Calculated properties

- Sr₃Fe₂NbO₉ in P3̄m1, trigonal: r2SCAN+U Fermi-level DOS projected onto Sr 4d orbitals (per eV per Sr atom) 0.001, Fermi-level DOS projected onto Fe 3d orbitals (per eV per Fe atom) 0.14, Fermi-level DOS projected onto Nb 4d orbitals (per eV per Nb atom) 0.024, Fermi-level DOS projected onto O 2p orbitals (per eV per O atom) 0.10
- BaCa2LaCo in P4/mmm: r2SCAN Fermi-level DOS projected onto Ba 5d orbitals (per eV per Ba atom) 0.74, Fermi-level DOS projected onto Ca 3d orbitals (per eV per Ca atom) 0.27, Fermi-level DOS projected onto La 5d orbitals (per eV per La atom) 0.57, Fermi-level DOS projected onto La 4f orbitals (per eV per La atom) 0.041, Fermi-level DOS projected onto Co 3d orbitals (per eV per Co atom) 0.23
- Y3Cu2In3 in P-62m: r2SCAN Fermi-level DOS projected onto Y 4d orbitals (per eV per Y atom) 0.75, Fermi-level DOS projected onto Cu 3d orbitals (per eV per Cu atom) 0.084, Fermi-level DOS projected onto In 5s orbitals (per eV per In atom) 0.031, Fermi-level DOS projected onto In 5p orbitals (per eV per In atom) 0.37
- SrFeRuAs₂ in I4̄m2, tetragonal: r2SCAN Fermi-level DOS projected onto Sr 4d orbitals (per eV per Sr atom) 0.081, Fermi-level DOS projected onto Fe 3d orbitals (per eV per Fe atom) 0.26, Fermi-level DOS projected onto Ru 4d orbitals (per eV per Ru atom) 0.41, Fermi-level DOS projected onto As 4s orbitals (per eV per As atom) 0.010, Fermi-level DOS projected onto As 4p orbitals (per eV per As atom) 0.089
- YPt₂Au in I4̄m2, tetragonal: r2SCAN Fermi-level DOS projected onto Y 4d orbitals (per eV per Y atom) 0.32, Fermi-level DOS projected onto Pt 5d orbitals (per eV per Pt atom) 0.12, Fermi-level DOS projected onto Au 5d orbitals (per eV per Au atom) 0.033
- Sc₅Si₂Te in I4/mcm, tetragonal: r2SCAN Fermi-level DOS projected onto Sc 3d orbitals (per eV per Sc atom) 0.99, Fermi-level DOS projected onto Si 3p orbitals (per eV per Si atom) 0.16, Fermi-level DOS projected onto Te 5s orbitals (per eV per Te atom) 0.011, Fermi-level DOS projected onto Te 5p orbitals (per eV per Te atom) 0.041
- Ca₃Y₃ScSe₈ in R3̄m, rhombohedral: r2SCAN+rVV10 Fermi-level DOS projected onto Ca 3d orbitals (per eV per Ca atom) 0.23, Fermi-level DOS projected onto Y 4d orbitals (per eV per Y atom) 0.71, Fermi-level DOS projected onto Sc 3d orbitals (per eV per Sc atom) 0.67, Fermi-level DOS projected onto Se 4p orbitals (per eV per Se atom) 0.044
- Y₅Al₃ in I4/mcm, tetragonal: r2SCAN Fermi-level DOS projected onto Y 4d orbitals (per eV per Y atom) 0.83, Fermi-level DOS projected onto Al 3p orbitals (per eV per Al atom) 0.31
- FePd5Pt6 in Immm: r2SCAN Fermi-level DOS projected onto Fe 3d orbitals (per eV per Fe atom) 0.34, Fermi-level DOS projected onto Pd 4d orbitals (per eV per Pd atom) 0.94, Fermi-level DOS projected onto Pt 5d orbitals (per eV per Pt atom) 0.95
- BaLa₂In₃ in P4/mmm, tetragonal: r2SCAN Fermi-level DOS projected onto Ba 5d orbitals (per eV per Ba atom) 0.71, Fermi-level DOS projected onto La 5d orbitals (per eV per La atom) 0.95, Fermi-level DOS projected onto La 4f orbitals (per eV per La atom) 0.072, Fermi-level DOS projected onto In 5s orbitals (per eV per In atom) 0.045, Fermi-level DOS projected onto In 5p orbitals (per eV per In atom) 0.37
- ScHfIn₂ in Cmmm, orthorhombic: r2SCAN Fermi-level DOS projected onto Sc 3d orbitals (per eV per Sc atom) 0.65, Fermi-level DOS projected onto Hf 5d orbitals (per eV per Hf atom) 0.86, Fermi-level DOS projected onto In 5s orbitals (per eV per In atom) 0.024, Fermi-level DOS projected onto In 5p orbitals (per eV per In atom) 0.18
- Pd₅B₂ in C2/c, monoclinic: r2SCAN Fermi-level DOS projected onto Pd 4d orbitals (per eV per Pd atom) 0.24, Fermi-level DOS projected onto B 2p orbitals (per eV per B atom) 0.27